G₀W₀@r2SCAN, with the vacuum from r2SCAN predicts that the (100) facet of monoclinic Pb3(PO4)2 (space group C2/c) has an IP (G0W0) of 6.94 eV and an electron affinity χ at the G_0W_0 level of 1.22 eV. G₀W₀@r2SCAN, with the vacuum from r2SCAN predicts that the (112) surface of BaLa2ZnO5 (space group I4/mcm) has an IP (G0W0) of 5.92 eV and an electron affinity χ at the G_0W_0 level of 0.56 eV. band alignment in G0W0 (on r2SCAN's bands) gives the (001) facet of monoclinic Ga2AlAsSe3 (space group Cm) (remark: from the mean of two faces 0.7 eV apart) an IP (G0W0) of 6.53 eV and an electron affinity χ at the G_0W_0 level of 4.76 eV. band alignment in G0W0 (on r2SCAN's bands) predicts that the (001) surface of SnIrSe (space group Pbca) (against: InP) (remark: about 0.6 eV less on a face of like energy) has an IP (G0W0) of 5.82 eV, an electron affinity χ at the G_0W_0 level of 4.72 eV, a one-shot GW hole barrier ΔEv from InP for the most stable surface of -0.17 eV and a lower of the electron and hole barriers from InP (G0W0) of -0.19 eV. band alignment in G0W0 (on r2SCAN's bands) predicts that the (0001) facet of rhombohedral Bi2GeS4 (space group R-3m) has an IP (G0W0) of 6.47 eV, an electron affinity χ at the G_0W_0 level of 5.35 eV, a one-shot GW hole barrier ΔEv from CdTe for the most stable surface of 0.18 eV, a lower of the electron and hole barriers from CdTe (G0W0) of -0.87 eV and a G0W0 conduction band offset relative to CdTe for the most stable surface of -0.87 eV. band alignment in G0W0 (on r2SCAN's bands) predicts that the (102) facet of defect chalcopyrite ZnAl2Te4 (atoms: as cut, against: ZnTe) has an IP (G0W0) of 6.28 eV, an electron affinity χ at the G_0W_0 level of 3.32 eV, a G0W0 conduction band offset relative to ZnTe of 0.22 eV, a G0W0 hole injection barrier from ZnTe of 0.09 eV and a lower of the electron and hole barriers from ZnTe (G0W0) of 0.09 eV. band alignment in G0W0 (on r2SCAN's bands) predicts that the (001) facet of monoclinic ZnC4N2H14Cl4 (space group P21/c) (remark: the crystal distorts in a learned potential) has an IP (G0W0) of 9.02 eV and an electron affinity χ at the G_0W_0 level of 2.23 eV. band alignment in G0W0 (on r2SCAN's bands) predicts that the (001) facet of tetragonal TlLaTe4 (space group P4/nbm) has an IP (G0W0) of 4.36 eV and an E_vac − E_CBM (G0W0, most stable face) of 3.49 eV. band alignment in G0W0 (on r2SCAN's bands) gives the (001) facet of powellite (CaMoO4) an IP (G0W0) of 8.86 eV, an electron affinity χ at the G_0W_0 level of 3.19 eV, a G0W0 driving force for photocatalytic hydrogen evolution at pH 7 of 0.84 eV, a hole driving force for water oxidation (G0W0, pH 7) of 3.60 eV and a G₀W₀ minimum band-edge margin for overall water splitting at neutral pH on the lowest-energy surface of 0.84 eV. band alignment in G0W0 (on r2SCAN's bands) gives the (110) facet of tetragonal ordered Ga0.5Al0.5Sb (space group I-42d) an IP (G0W0) of 5.46 eV and an E_vac − E_CBM (G0W0, most stable face) of 3.90 eV. band alignment in G0W0 (on r2SCAN's bands) gives the (111) surface of K2AsP2 (space group Fmmm) an IP (G0W0) of 3.51 eV, an electron affinity χ at the G_0W_0 level of 1.82 eV, a one-shot GW hole barrier ΔEv from InP for the most stable surface of -2.47 eV, a lower of the electron and hole barriers from InP (G0W0) of -2.47 eV and a G0W0 conduction band offset relative to InP for the most stable surface of 2.72 eV. band alignment in G0W0 (on r2SCAN's bands) predicts that the (10-10) facet of hexagonal LaZrTa3O11 (space group P6322) has an IP (G0W0) of 8.85 eV and an E_vac − E_CBM (G0W0, most stable face) of 3.15 eV.